Computed values

CoOs7 (P-6m2, #187); r2SCAN; net magnetization 0.00 Bohr magnetons per atom
Sr2Hf7O16 (R-3, #148); G0W0 from r2SCAN, before the exciton; calculated G0W0 band gap without excitonic effects 6.69 eV
Mg2CdO3 (P-3m1); PBE0; Eg^PBE0 4.36 eV
Sc2CuSi (P21/m); r2SCAN; modulus of rigidity 56 GPa; elastic modulus (E) 141 GPa
Ba3Pt4As4 (Immm, #71), (017) face; r2SCAN; γ_surf 0.62 J m-2
Sr5Ga6O14 (P21/c, #14), As_Ga; the study of a defect (r2SCAN, against HSE06's band edges); ΔEf of the defect at midgap under optimal growth conditions for its formation 0.41 eV
Ti7MoCo16Ge8 (Fm-3m, #225); r2SCAN; net magnetization 0.56 Bohr magnetons per atom
MgTi3N (Pm-3m, #221); r2SCAN; net magnetization 0.00 Bohr magnetons per atom
NdZrSb (I4/mmm, #139); PBEsol (remark: 4f moments left out); net magnetization 0.00 Bohr magnetons per atom
ZrNb3C (Pnma, #62); r2SCAN; modulus of rigidity 84 GPa; elastic modulus (E) 217 GPa
stannite-type Cu2HgGeTe4, (102) face; the study of adsorption in HSE06 (starting from r2SCAN's structures) (remark: at this coverage); HSE06 ΔE_ads(H) -0.18 eV
K2ZnSnTe4 (I-42m, #121); r2SCAN; density ρ 4.75 g/cm^3; E_compound − E_competing phases -3 meV/atom; cohesive energy 2.72 eV atom⁻¹
Ba2MnZn2As2O2 (I4/mmm); r2SCAN; atomic volume 19.3 A^3/atom
G-phase MnAl12, (100) face; r2SCAN; γ_surf 1.21 J m-2
FeSi-type ZrSb, (100) face; BEEF-vdW, on RPBE's structures; ΔE_ads of O* (DFT, BEEF-vdW) -1.35 eV
BaGaN (P4/nmm); r2SCAN+rVV10; density ρ 5.67 g/cm^3; E_compound − E_competing phases 106 meV/atom; cohesive energy 3.99 eV atom⁻¹; DOS at the Fermi level 0.32 per eV per atom